First-principles data

compound	symmetry	method	heat of formation [eV atom⁻¹]
Al₄ZnAs₄Se	R3m, No. 160	r2SCAN+rVV10	-0.6
TlFe₃S₂O₁₄H₆	R3̄m, No. 166	r2SCAN+U	-1.5